Computed values

Within r2SCAN on HSE06 geometries, a N atom occupying an O lattice site next to a vacancy on the Al sublattice in theta-Al2O3 (charge -1, spin 1/2, on the Al site with 4 O at a mean 1.77 Å and the O site with 3 Al at a mean 1.79 Å, about C1 symmetry, nucleus: O with 1 N at 1.35 Å and 1 Al at 1.95 Å, 1.35 Å from the atom with the most spin) (remark: this charge is never the stable one; in a test radical the isotropic part was over 25% off the all-electron value) is found to have an isotropic ¹⁷O hyperfine coupling a of -49.9 MHz and an axial ¹⁷O hyperfine coupling b (A∥ = a + 2b) of -53.3 MHz. A C atom (bonded to 3 H and Si; one of 3 alike) of intact adsorbed SiMe3(OMe) on hydroxylated monoclinic HfO2(-111), with 2.3 terminal OH and 2.3 bridging OH per nm² (coverage 0.76 per nm²) was studied in PBEsol ΔSCF on r2SCAN+rVV10 geometries (remark: not checked against measurements; at best metastable, as a reacted form is lower), where its core-level C 1s binding-energy shift (relative to C bonded to 3 H and Si in gaseous SiMe3(OMe)) equals 0.01 eV. A freestanding 0.8 nm thick membrane with (100) surface orientation, made of tetragonal CuAl2 [No. 140] (8 atomic layers, Al termination on both faces, as-cut d12 = 1.09 Å to the subsurface Al layer, ordered Cl overlayer on the top face, coverage 3.5 atoms nm⁻², T = 300 K, I ∥ [001]) was studied in RPBE on rescaled r2SCAN geometries (remark: not checked against measurements), where its ballistic conductance per width (Fermi level shifted by -0.2 eV) equals 7.95 G₀/nm, its ballistic conductance per width (Fermi level shifted by -0.1 eV) equals 7.97 G₀/nm, its ballistic conductance per width (Fermi level shifted by +0.1 eV) equals 7.63 G₀/nm and its ballistic conductance per width (Fermi level shifted by +0.2 eV) equals 7.34 G₀/nm. Within r2SCAN+rVV10, the reaction Ta-N-H* + BCl3 → Ta-N-BCl2* + HCl (next cycle's ligand exchange; following N-H* + TaCl5 → N-TaCl4* + HCl and then N-TaCl4* + NH3 → N-TaCl3(NH2)* + HCl and then N-TaCl3(NH2)* + NH3 → N-TaCl2(NH2)2* + HCl and then N-TaCl2(NH2)2* + NH3 → N-TaCl(NH2)3* + HCl and then N-TaCl(NH2)3* + NH3 → N-Ta(NH2)4* + HCl; the grafted Ta is bonded to one NH of the surface) on β-Si3N4(0001) with 6.0 NH2 and 6.0 NH per nm² (1.50 nm² cell) is found to have a length of the new B-N bond in the product of 1.37 Å. CH3CH(CH3)O adsorbed on Si/Ti-terminated C54-TiSi2(131) (axes a < b < c) was studied in r2SCAN+rVV10//rev-vdW-DF2 (remark: the same calculation in rev-vdW-DF2 missed its lab check), where its formation energy (against CH4(g), H2O(g) and H2(g)) equals 0.38 eV. A Sc atom occupying a Nb lattice site in tetragonal NbAl3 [No. 139] was studied in optB86b-vdW on r2SCAN geometries (remark: not checked against measurements), where its solution energy (against bulk Sc and bulk Nb) equals 0.40 eV. Within HSE, model 2 of an Cl-containing O vacancy near the interface of SiO2 on Si(001) (0.8 angstroms inside the silicon from interface 1) (remark: one site in one model; a metastable level; the passivant doesn't stay bonded at the defect; its rebonding leaves an atom further out short of a bond; its depth differs with its charge; this method missed its lab check) is found to have a transition level above valence band of Si (+1/0) of 0.93 eV and a transition level above valence band of Si (0/-1) of 0.47 eV. monoclinic (P21/c) Hf0.5Zr0.5O2 with Lu on 6.25% of the cation sites and compensating vacancies on 1.56% of the O sites (clamped to the polar phase's (111) plane at 0% biaxial strain, in its own lowest orientation, one quasi-random Hf15Zr15Lu2O63 cell) was studied in HSE06 on r2SCAN+rVV10 geometries (remark: not checked against measurements; the monoclinic phase is strongly distorted), where its energy relative to the polar Pca21 film equals 11.4 meV per formula unit. Within r2SCAN+rVV10, the reaction TaCl5 → TaCl4* + Cl* (dissociative adsorption) on unpassivated Ta(110) surface (1.23 nm² slab cell) is found to have a zero-point correction to the adsorption energy before reaction of 0.01 eV. an m-ZrO2 (-111) slab in vacuum (P21/c, 6 cation layers) (with 2 H2O taken up on each face, doped with 1 Al for Zr and 1 interstitial H per 44 Å² cell, dopants in the middle layers) was studied in r2SCAN+rVV10 (remark: not checked against measurements), where its mean change on doping in the bond vectors of cation layer 1 (counted from the surface, mean of both faces) equals 0.04 Å, its mean change on doping in the bond vectors of cation layer 2 (counted from the surface, mean of both faces) equals 0.06 Å and its mean change on doping in the bond vectors of cation layer 3 (counted from the surface, mean of both faces) equals 0.17 Å. Nb_3 cluster on the clean ZrN(100) surface (lowest-energy geometry found, no chemical reaction with the support) was studied in RPBE (remark: the same calculation in r2SCAN+rVV10 missed its lab check), where its binding energy per atom against isolated adatoms (positive if bound) equals 1.11 eV, its energy to detach one atom as an isolated adatom equals 1.27 eV, its energy per atom relative to the bulk metal equals 1.86 eV and its binding energy per atom against free atoms (positive if bound) equals 4.53 eV. Within RPBE ΔSCF on r2SCAN+rVV10 geometries, a surface Ta atom (bonded to 5 N, and to N of the adsorbate; level with the adsorbate-free surface's top heavy atom) beside adsorbed atomic N on TaN(100) (cubic, clean, distorted) (adsorption density 0.65 nm⁻²) (remark: its lab check passed, but had no case like this; the thin slab distorts; the surface is metastable, as it has a lower form; the slab is probably too thin, so it may be 0.4 eV off; a bond of the surface opens) is found to have a core-level Ta 4f7/2 binding-energy shift (relative to the substrate's own line) of -1.02 eV. An O atom (neighbours Ga at 1.82 Å (which has 4 O), Ga at 1.88 Å (4 O), In at 2.23 Å (6 O); 1.76 Å from the defect) at an O vacancy (charge +2; the missing O was bonded to 1 In and 2 Ga; nearest metals Ga at 1.9 Å, Ga at 2.3 Å, In at 2.5 Å, In at 3.0 Å and Ga at 3.2 Å) in amorphous indium gallium zinc oxide with an atomic ratio of In:Ga:Zn = 2:3:1 was studied in LAK with a full core hole on r2SCAN geometries (remark: such values missed their lab check; a learned potential made the glass), where its shift of the onset of the O K-edge absorption (relative to the same atom without the defect) equals 0.09 eV and its shift of the centroid of the O K-edge absorption (relative to the same atom without the defect) equals -0.38 eV. O_N at an interfacial N dangling bond with three Ga back-bonds in Si3N4 on the polar faces of GaN (in the GaN, 1.0 Å away from interface 2 with Si3N4, nitrogen face (000-1)) was studied in HSE (remark: one site in one model; the defect moves or rebonds away from this site; not checked against measurements), where its passivation reaction energy (negative if exothermic) exchanging atoms with O2 molecules and N2 molecules (Fermi level at mid-gap of GaN) equals -3.60 eV. A Hf atom (bonded to 6 O at 2.00 to 2.27 Å; 3.1 Å from the defect's centre; 4.4 Å into the amorphous HfO2 from the interface) at an O vacancy (charge +2; 5.5 Å into the amorphous HfO2 from the interface) in a stack of bilayer of a-HfO2 on top of a-In3GaZn2O8 was studied in HSE06 ΔSCF (remark: atoms' shifts narrowly missed their lab check; one small model of the interface; includes a wider rearrangement of the stack; atoms move off their sites; the frozen core made Hf's shifts 21% too large in test molecules; not converged with the cell's size), where its core-level Hf 4f binding-energy shift (relative to the same atom without the defect) equals 0.72 eV. An H atom (neighbours Ga at 1.62 Å (which has 3 O), Zn at 2.09 Å (3 O), In at 2.30 Å (5 O); nearest O at 2.63 and 2.71 Å) at an O vacancy holding one H (charge 0; as H on metal; the missing O was bonded to 2 In, 1 Ga and 1 Zn; nearest metals Ga at 1.8 Å, Zn at 2.0 Å, In at 2.3 Å, In at 3.6 Å and In at 3.7 Å) in amorphous InGaZnO4 (cooled at 270 K/ps) was studied in LAK on r2SCAN geometries (remark: not checked against measurements; a learned potential made the glass; this form is never the stable one in HSE06), where its isotropic ¹H hyperfine coupling equals 3.6 MHz, its principal ¹H hyperfine value (smallest in size) equals 2.7 MHz, its principal ¹H hyperfine value (middle in size) equals 3.0 MHz and its principal ¹H hyperfine value (largest in size) equals 5.0 MHz. Within PBEsol on HSE06 geometries, a Co atom occupying a Zr lattice site in baddeleyite (ZrO2) (charge -2, spin 3/2, about C1 symmetry, nucleus: Co with 6 O at 2.06 to 2.32 Å, part of the defect and with the most spin) (remark: transition-metal guests' couplings missed their lab check; the orbital term is left out, and may be large) is found to have an isotropic ⁵⁹Co hyperfine coupling a of -145 MHz and an axial ⁵⁹Co hyperfine coupling b (A∥ = a + 2b) of 19.0 MHz. Within rev-vdW-DF2, the elementary step CH3CC* → CH2CC* + H* at the Hf/N-terminated (100) surface of HfN (remark: not checked against measurements) is found to have a reaction energy (each species adsorbed separately) of -0.08 eV. Within GGA-PBEsol, Hf0.5Zr0.5O2 (polar orthorhombic, No. 29) doped with Y on 3.12% of cation sites and F on 1.56% of anion sites (zero stress, single Zr16Hf15YO63F SQS, lowest-energy unconstrained switching path found, 32 f.u. reversed) (remark: not checked against measurements) is found to have a switching barrier of 54.2 meV per formula unit. An O atom (bonded to 1 In and 3 Zn; 3.31 Å from the defect) at interstitial H (charge +1; as a hydroxyl; nearest metals Ga at 2.4 Å, In at 2.5 Å, Zn at 2.6 Å, Zn at 2.7 Å and In at 3.2 Å) in amorphous indium gallium zinc oxide with an atomic ratio of In:Ga:Zn = 2:1:3 was studied in r²SCAN (remark: such values missed their lab check; a learned potential made the glass; includes a lasting rearrangement of the glass), where its quadrupole coupling C_Q of ¹⁷O equals -1.95 MHz and its field-gradient asymmetry η equals 0.25. A vacancy of Ge next to interstitial H in diamond-cubic Ge [Fd-3m] (in its lowest form at each charge) was studied in HSE, where its lowest principal value of the elastic dipole (positive if it expands the crystal) (charge 0) equals -13.6 eV, its middle principal value of the elastic dipole (positive if it expands the crystal) (charge 0) equals -2.7 eV and its highest principal value of the elastic dipole (positive if it expands the crystal) (charge 0) equals 3.7 eV. Within r²SCAN, orthorhombic Ag3Sn [No. 59] (D0a with b < c < a, relaxed shear, slip plane (001), shear direction [010]) is found to have a shear modulus (at small strain) of 31 GPa. Mg-doped wurtzite ZnS with Mg on 41.7% of cation sites (σ = 0, single SQS configuration, Zn28Mg20S48) was studied in GGA-PBEsol (remark: not checked against measurements), where its longitudinal sound speed along c at open circuit equals 6.00 km/s. Within rev-vdW-DF2, an ordered monolayer of the carboxylic acid C12H22O2 (R-COOH → RCOO* + ½ H2, R = undec-10-enyl) on clean TiN(100) surface (grafting density 4.48 molecules/nm², 2 per simulation cell) (remark: this kind of calculation missed its lab check; such changes were mostly too negative) is found to have a change in work function on coating of 0.44 eV. Within harmonic transition-state theory on optB88-vdW//rev-vdW-DF2, the reaction MoH2Cp2* → MoH2(cyclo[CCHCHCHCH])(Cp)* + H* on Mo(321) (remark: the same calculation in rev-vdW-DF2 missed its lab check on barriers; an adsorbate's ring lies on the surface, and has nearly left its metal; it probably has a faster way to split) is found to have a log10 of the forward rate constant in s⁻¹ (200 °C) of 7.5, a log10 of the forward rate constant in s⁻¹ (300 °C) of 8.3, a log10 of the forward rate constant in s⁻¹ (400 °C) of 8.8 and a log10 of the backward rate constant in s⁻¹ (300 °C, per site at unit coverages) of -3.6. Within harmonic transition-state theory on r2SCAN+rVV10//rev-vdW-DF2, the reaction Rh(acac)(cod)* → Rh(acac)* + cod* on Rh(111) precovered with 23.5 B per nm² (1.57 nm² cell, acac: acetylacetonate, cod: 1,5-cyclooctadiene) (remark: the same calculation in rev-vdW-DF2 missed its lab check on clean surfaces' barriers; the surface itself rearranges; an adsorbed state may be short-lived; the layer has a lower arrangement that the search missed; the barrier may be far too high, as the path may not begin at the reactant's lowest pose; the layer rearranges into a higher form than its reference, and a lower one may exist; the search may have missed a lower arrangement of the layer; the path may rise further; only an estimate, as no saddle converged; the slab's lower magnetic state isn't used; may be too fast, as any rise to the separated fragments isn't counted) is found to have a log10 of the forward rate constant in s⁻¹ (200 °C) of 5.7, a log10 of the forward rate constant in s⁻¹ (300 °C) of 7.0 and a log10 of the forward rate constant in s⁻¹ (400 °C) of 7.9. a single H2 molecule on an intact free-standing monolayer of trigonal-prismatic (1H) WS2 was studied in RPBE-D3(0) on r2SCAN+rVV10 geometries (remark: r2SCAN+rVV10 missed its lab check on the few such cases measured), where its adsorption energy (in its physisorption well, negative if bound) equals -0.069 eV. a free-standing (010) film of 6 cation layers cut from polar orthorhombic (Pca21) ZrO2 (polar axis c, 2×1 cell, bare, doped with 2 Gd for Zr and 1 O vacancy per 54 Å² cell, dopants in the outermost cation layer) was studied in one-shot HSE06 on r2SCAN+rVV10 orbitals and geometries (remark: not checked against measurements; the k-mesh can miss a band edge; 4f levels left out), where its ionisation energy (face near the dopants) equals 7.12 eV, its ionisation energy (far face) equals 8.76 eV, its electron affinity (face near the dopants) equals 2.28 eV, its electron affinity (far face) equals 3.91 eV and its calculated band gap (counting any surface states) equals 4.85 eV. Within LDA on r2SCAN+rVV10 geometries, the Mo(110)/w-Al0.67Sc0.33N(0001)/Mo(110) capacitor in short circuit (8 cation planes thick, ordered alloy with zigzag chains of the rarer cation, bcc Mo strained to fit the film, single domain, with In in place of all the outermost cations at its top interface, polarized away from the top interface) (remark: not checked against measurements; an interface reacted) is found to have a shift of the top interface's electron barrier from the stoichiometric interface's of 0.36 eV. Within HSE06 ΔSCF on r2SCAN+rVV10 geometries, a C atom (in C8H19HfN2O2; bonded to 2 O and C) of the adsorbed product of the step O-Hf(NEtMe)3* + AcOH → O-Hf(NEtMe)2(OAc)* + HNEtMe (earlier: Hf(NEtMe)4 binds at O-H and loses NEtMe as HNEtMe) on α-cristobalite SiO2(101) surface with 4.9 single silanol groups per nm² (adsorption density 0.61 nm⁻²) (remark: its lab check passed, but had no case like this; the product may have lower forms; less sure, as electrons probably drifted into a level that the hole pulls down) is found to have a core-level C 1s binding energy (from the vacuum level of the adsorbate-free surface, calibrated to one measured line) of 294.43 eV. dicobalt hexacarbonyl tert-butylacetylene adsorbed on fluorinated bixbyite Y2O3(111), with 3.1 bridging F per nm² (0.52 intact molecules per nm²) was studied in RPBE-D3//r2SCAN+rVV10 (remark: not checked against measurements; a bond of the surface opens), where its adsorption energy (negative if bound) equals -0.71 eV. Within r²SCAN, Ge_Si substitutional defect at a 90° Shockley partial with C core in cubic SiC [No. 216] (Burgers vector 1/6⟨112⟩, line along ⟨110⟩, glide plane (111), core structure: glide set, with the double-period reconstruction, one defect per 12.3 Å of line) is found to have a distance from Ge to its nearest atom (in the bulk, charge 0) of 1.96 Å, a Löwdin charge of Ge (in the bulk, charge 0) of 0.88 e and a relaxation volume (in the bulk, charge 0) of 3.0 Å³.